First-principles data

## tetragonal sodium tetrathiophosphate
GGA-PBEsol results
formation energy: -0.91 eV atom⁻¹

## Ga2Te5 (digallium pentatelluride) (I4/m), neutral Ga vacancy, Te-rich limit, 28-atom supercell
GGA-PBEsol results
E_f: 1.94 eV